Simulation summary

[DFT-PBEsol] InAl3N4 in P3m1, (11-20) surface, 8.0 Å film: calculated minimum direct band gap = 1.405 eV
[PBE+D3(BJ)] TaMoS2Se2 in P3m1, neutral missing sulfur atom (v_S) (next to 3 Mo), 24-atom cell: mean outward NN displacement Δr around the defect = -0.018 Å, maximum atomic displacement in the host lattice = 0.073 Å
[PET-OMat-S (machine-learned potential)] Nb2WCrN2 in P4mm: K0 = 285 GPa
[SevenNet-0 (machine-learned potential)] ordered Sr0.5Ca1.5Pd2In in P1: heat of formation = -0.70 eV per atom
[MACE-MPA-0 (machine-learned potential)] (001)-oriented tetragonal caesium superoxide surface, 17.9 Å film: surface energy per unit area = 0.16 J/m²
[DFT (LDA)] ordered W0.5Mo0.5C in Pmm2: DOS within ~0.4 eV of EF = 0.193 states/eV per atom
[DFT (LDA)] diamond (carbon), (111) face, 18.5 Å film, hydrogen-capped: surface formation energy with respect to the bulk and H2 molecules = -1.064 J/m²
[DFT-PBEsol] IrCoNiAl3 in P4mm, neutral missing nickel atom (v_Ni), 24-atom cell: mean outward NN displacement Δr around the defect = -0.025 Å, maximum atomic displacement in the host lattice = 0.072 Å
[DFT-r2SCAN] (100)-oriented ordered W0.5Mo0.5Si2 surface in Cmmm, 6.7 Å film: work function = 4.24 eV
[DFT-PBEsol] Sc2InGaO6 in P-3m1, (10-10) surface, 5.8 Å film: mean NN distance = 1.991 Å, height difference between the highest and lowest nuclei in the film = 4.820 Å, shortest nearest-neighbor distance = 1.906 Å
[HSE06@PBE] (11-20)-oriented Ga2AlSb3 surface in P3m1, 6.6 Å film: VBM depth below vacuum = 5.00 eV
[DFT-r2SCAN] LiC6 in P6/mmm, boron incorporated on the carbon sublattice (B_C), 8.33% B: unit cell dimension a = 4.357 Å, c = 3.735 Å, average bond length at the dopant site (3 nearest neighbors) = 1.501 Å, lattice volume change on a per-atom basis = 4.382 %